| crystal | system | method | remark | result |
|---|---|---|---|---|
| methylated amorphous SiO2 with 2.8 Si-CH3/nm² and 1.4 OH/nm² (model of SiOCH) | reaction O-H* + Ru(chd)(CO)3 → O-Ru(CO)3(chd·H)* (Ru(chd)(CO)3 = tricarbonyl(1,3-cyclohexadiene)ruthenium) at a full inhibitor layer of (dimethylamino)trimethylsilane (bound by SiMe3(NMe2) + H* → SiC3H9* + C2H7N; 0.7 per nm²), supercell area 1.45 nm², p_gas = 10 Pa | transition-state theory on ωB97M-V//r2SCAN+rVV10 | not checked against measurements; from a constrained structure, not a true saddle; one patch of a glass that a learned potential made; the final products' energy is unknown; the slab may have a lower form; with estimated vibrations | log10 of the net turnover frequency in s⁻¹ at 150 °C, neglecting competing reactions -43.5; log10 of the net turnover frequency in s⁻¹ at 250 °C, neglecting competing reactions -35.7; log10 of the net turnover frequency in s⁻¹ at 350 °C, neglecting competing reactions -30.4 |
| Ru (0001), bare | reaction Ru(tmm)(CO)3 → Ru(tmm)(CO)2* + CO* (Ru(tmm)(CO)3 = tricarbonyl(trimethylenemethane)ruthenium) at a full inhibitor layer of butylamine (bound by BuNH2 → C4H10N* + ½ H2; 2.5 per nm²), supercell area 1.57 nm², p_gas = 10 Pa | transition-state theory on r2SCAN+rVV10 | not checked against measurements; from a constrained structure, not a true saddle; the inhibitors move aside, over an unknown barrier; the rate leaves out the wait in a deeper state, so may be far too fast; the top may be a constrained point on the way into the layer; with estimated vibrations | log10 of the net turnover frequency in s⁻¹ at 150 °C, neglecting competing reactions -4.2; log10 of the net turnover frequency in s⁻¹ at 250 °C, neglecting competing reactions -3.6; log10 of the net turnover frequency in s⁻¹ at 350 °C, neglecting competing reactions -3.1 |
| amorphous TiO2 with 4.1 OH per nm² | reaction O-H* + HfCl4 → O-HfCl3* + HCl at a full inhibitor layer of bis(dimethylamino)dimethylsilane (bound by SiMe2(NMe2)2 + H* → SiC4H12N* + C2H7N; 2.0 per nm²), less one molecule per cell,, 1.46 nm² cell, gas at 10 Pa | transition-state theory on HSE06-D3(BJ)//r2SCAN+rVV10 | not checked against measurements; from a constrained structure, not a true saddle; one patch of a glass that a learned potential made; with estimated vibrations | log10 of the net turnover frequency in s⁻¹ at 150 °C, neglecting competing reactions 4.1; log10 of the net turnover frequency in s⁻¹ at 250 °C, neglecting competing reactions 4.1; log10 of the net turnover frequency in s⁻¹ at 350 °C, neglecting competing reactions 4.1 |
| bare Mo(110) | reaction [C5H13O2Si]* + Hf(NMe2)4 → NMe2* + [C5H13O2Si]Hf(NMe2)3* (Hf(NMe2)4 = tetrakis(dimethylamido)hafnium) at a full inhibitor layer of trimethoxy(propyl)silane (bound by Si(nPr)(OMe)3 → SiC5H13O2* + CH2O* + ½ H2; 2.0 per nm²), 1.54 nm² cell, gas at 10 Pa | transition-state theory on optB88-vdW//r2SCAN+rVV10 | not checked against measurements; a product has no bond to the surface, and might desorb; an unconfirmed saddle; other bonds change too; with estimated vibrations | log10 of the net turnover frequency in s⁻¹ at 150 °C, neglecting competing reactions -23.8; log10 of the net turnover frequency in s⁻¹ at 250 °C, neglecting competing reactions -20.5; log10 of the net turnover frequency in s⁻¹ at 350 °C, neglecting competing reactions -18.3 |
| bare W(110) | reaction Hf(NEtMe)4 → Hf(NEtMe)3* + NEtMe* (Hf(NEtMe)4 = tetrakis(ethylmethylamido)hafnium) at a full inhibitor layer of butylphosphonic acid (bound by BuPO3H2 → PC4H10O3* + ½ H2; 5.4 per nm²), 1.48 nm² cell, gas at 10 Pa | transition-state theory on optB88-vdW//r2SCAN+rVV10 | not checked against measurements; a surface atom is drawn up, over an unknown barrier; from a constrained structure, not a true saddle; its electronic state is in doubt; the final products' energy is unknown; the inhibitors move aside, over an unknown barrier; the top may be a constrained point on the way into the layer; with estimated vibrations | log10 of the net turnover frequency in s⁻¹ at 150 °C, neglecting competing reactions -106.6; log10 of the net turnover frequency in s⁻¹ at 250 °C, neglecting competing reactions -87.6; log10 of the net turnover frequency in s⁻¹ at 350 °C, neglecting competing reactions -74.7 |
| bare TiN(100) | reaction Hf(NMe2)4 → C8H23HfN4* + H* (by C-H scission, on the surface's metal atoms; Hf(NMe2)4 = tetrakis(dimethylamido)hafnium) at a full inhibitor layer of butylphosphonic acid (bound by BuPO3H2 → PC4H10O3* + ½ H2; 5.6 per nm²), less one molecule per cell,, 1.78 nm² cell, gas at 10 Pa | transition-state theory on r2SCAN+rVV10 | not checked against measurements; from a constrained structure, not a true saddle; the final products' energy is unknown; with estimated vibrations | log10 of the net turnover frequency in s⁻¹ at 150 °C, neglecting competing reactions -42.5; log10 of the net turnover frequency in s⁻¹ at 250 °C, neglecting competing reactions -35.8; log10 of the net turnover frequency in s⁻¹ at 350 °C, neglecting competing reactions -31.2 |
| amorphous Si3N4 with surface densities of 4.3 NH2 and 4.3 NH per nm² | reaction NH2* + Hthd → thd* + NH3 (Hthd = 2,2,6,6-tetramethyl-3,5-heptanedione (enol)), supercell area 2.33 nm², p_gas = 10 Pa | transition-state theory on optB88-vdW//r2SCAN+rVV10 | r2SCAN+rVV10 missed its lab check on sticking probabilities; a higher saddle may lie on the way; an upper limit; its edge-sharing tetrahedra may be unusually reactive; one patch of a glass that a learned potential made; the slab has a lower form | log10 of the net turnover frequency in s⁻¹ at 150 °C, neglecting competing reactions -3.0; log10 of the net turnover frequency in s⁻¹ at 250 °C, neglecting competing reactions -2.8; log10 of the net turnover frequency in s⁻¹ at 350 °C, neglecting competing reactions -2.7; log10 of the net turnover frequency in s⁻¹ at 450 °C, neglecting competing reactions -2.7 |
| amorphous HfO2 with 6.7 OH per nm² | reaction Hf(NEtMe)4 → HfC12H32N4(H)* (in which the surface's O-H bond parts, with what it took from the surface in brackets; Hf(NEtMe)4 = tetrakis(ethylmethylamido)hafnium) at a full inhibitor layer of acetic acid (bound by AcOH + OH* → C2H3O2* + H2O; 6.7 per nm²), less one molecule per cell,, 1.19 nm² cell, gas at 10 Pa | transition-state theory on optB88-vdW//r2SCAN+rVV10 | not checked against measurements; crowded by its periodic images; one patch of a glass that a learned potential made; the product can fall back, so it assumes a further step that takes 1 s; with estimated vibrations | log10 of the net turnover frequency in s⁻¹ at 150 °C, neglecting competing reactions -3.7; log10 of the net turnover frequency in s⁻¹ at 250 °C, neglecting competing reactions -4.2; log10 of the net turnover frequency in s⁻¹ at 350 °C, neglecting competing reactions -5.1 |
| Cu (111), bare | reaction HfCp(NMe2)3 → C11H22HfN3* + H* (by C-H scission; HfCp(NMe2)3 = (cyclopentadienyl)tris(dimethylamido)hafnium) at a full inhibitor layer of 2,2,6,6-tetramethyl-3,5-heptanedione (enol) (bound by Hthd → C11H19O2* + ½ H2; 1.3 per nm²), less one molecule per cell,, supercell area 1.48 nm², p_gas = 10 Pa | transition-state theory on optB88-vdW//r2SCAN+rVV10 | not checked against measurements; a product has no bond to the surface, and might desorb; assumes that the H is carried off; the inhibitors move aside, over an unknown barrier; with estimated vibrations | log10 of the net turnover frequency in s⁻¹ at 150 °C, neglecting competing reactions 4.1; log10 of the net turnover frequency in s⁻¹ at 250 °C, neglecting competing reactions 4.1; log10 of the net turnover frequency in s⁻¹ at 350 °C, neglecting competing reactions 3.9 |
| amorphous Al2O3 with 7.2 OH/nm² | reaction nPrCOOH → C4H7O2* + H* (nPrCOOH = butanoic acid), supercell area 1.11 nm², p_gas = 10 Pa | transition-state theory on HSE06-D3(BJ)//r2SCAN+rVV10 | r2SCAN+rVV10 missed its lab check on sticking probabilities; one patch of a glass that a learned potential made; other bonds change too; the product can fall back, so it assumes a further step that takes 1 s; the slab has a lower form | log10 of the net turnover frequency in s⁻¹ at 150 °C, neglecting competing reactions 1.6; log10 of the net turnover frequency in s⁻¹ at 250 °C, neglecting competing reactions 0.6; log10 of the net turnover frequency in s⁻¹ at 350 °C, neglecting competing reactions -1.7; log10 of the net turnover frequency in s⁻¹ at 450 °C, neglecting competing reactions -3.5 |
| OH-covered Cu2O(100) (5.6 bridging OH per nm²), a model for native Cu oxide | reaction C6H11* + H2 → C6H12 + H* at a full inhibitor layer of 3-hexyne (bound by hexyne + H* → C6H11*; 2.8 per nm²), supercell area 1.43 nm², p_gas = 10 Pa | transition-state theory on HSE06-D3(BJ)//r2SCAN+rVV10 | r2SCAN+rVV10 missed its lab check on layers' densities and losses; a spin crossing wasn't calculated; with estimated vibrations | log10 of the net turnover frequency in s⁻¹ at 150 °C, neglecting competing reactions -26.6; log10 of the net turnover frequency in s⁻¹ at 250 °C, neglecting competing reactions -20.8; log10 of the net turnover frequency in s⁻¹ at 350 °C, neglecting competing reactions -16.8; log10 of the net turnover frequency in s⁻¹ at 450 °C, neglecting competing reactions -13.9 |
| Mo native oxide, modeled as a-MoO3 with 4.1 OH/nm² | reaction aniline → NHPh* + H* (by N-H scission), supercell area 1.46 nm², p_gas = 10 Pa | transition-state theory on r2SCAN+rVV10 | this method missed its lab check on sticking probabilities; a spin crossing wasn't calculated; an electron probably moves on adsorption; its electronic state is in doubt; one patch of a glass that a learned potential made; the adsorbed molecule is an ion; the path was followed in a higher electronic state; the product can fall back, so it assumes a further step that takes 1 s; with estimated vibrations | log10 of the net turnover frequency in s⁻¹ at 150 °C, neglecting competing reactions -8.9; log10 of the net turnover frequency in s⁻¹ at 250 °C, neglecting competing reactions -9.6; log10 of the net turnover frequency in s⁻¹ at 350 °C, neglecting competing reactions -10.3; log10 of the net turnover frequency in s⁻¹ at 450 °C, neglecting competing reactions -10.8 |
| amorphous-like RuO2 layer on Ru(0001) with 3.8 surface OH per nm² (modelling Ru's native oxide) | reaction MoCl5 → MoCl4* + Cl* at a full inhibitor layer of (dimethylamino)trimethylsilane (bound by SiMe3(NMe2) + H* → SiC3H9* + C2H7N; 2.5 per nm²), less one molecule per cell,, supercell area 1.57 nm², p_gas = 10 Pa | transition-state theory on rev-vdW-DF2//r2SCAN+rVV10 | not checked against measurements; its electronic state is in doubt; one patch of a glass that a learned potential made; the product can fall back, so it assumes a further step that takes 1 s; with estimated vibrations | log10 of the net turnover frequency in s⁻¹ at 250 °C, neglecting competing reactions -3.2; log10 of the net turnover frequency in s⁻¹ at 400 °C, neglecting competing reactions -5.6; log10 of the net turnover frequency in s⁻¹ at 550 °C, neglecting competing reactions -7.2 |
| amorphous Ta2O5 with 4.7 OH/nm² | reaction O-H* + MoO2Cl2 → O-MoO2Cl* + HCl at a full inhibitor layer of ethanol (bound by EtOH + OH* → C2H5O* + H2O; 4.7 per nm²), less one molecule per cell,, supercell area 1.27 nm², p_gas = 10 Pa | transition-state theory on rev-vdW-DF2//r2SCAN+rVV10 | not checked against measurements; from a constrained structure, not a true saddle; one patch of a glass that a learned potential made; the products lie above the transition state; the slab has a lower form; with estimated vibrations | log10 of the net turnover frequency in s⁻¹ at 250 °C, neglecting competing reactions 1.7; log10 of the net turnover frequency in s⁻¹ at 400 °C, neglecting competing reactions 1.5; log10 of the net turnover frequency in s⁻¹ at 550 °C, neglecting competing reactions 1.2 |